We ran HSE06 ΔSCF on r2SCAN+rVV10 geometries on a surface O atom (bonded to Si, and to Xe of the adsorbate; accepting an H bond from O; 0.7 Å below the adsorbate-free surface's top heavy atom) beside reacted XeF2 (split into FXe (on O) and F (on Si)) on OH-terminated amorphous SiO2 (4.1 OH nm⁻²) (0.69 nm⁻² coverage) (remark: its lab check passed, but had no case like this; one small patch, and a learned potential made the glass; the surface is metastable, as it has a lower form; other products may be lower) and found that its EB(O 1s) (adsorbate-free surface E_vac = 0, calibrated to one experimental line) is 537.26 eV and its XPS chemical shift of O 1s from the substrate component is -0.91 eV.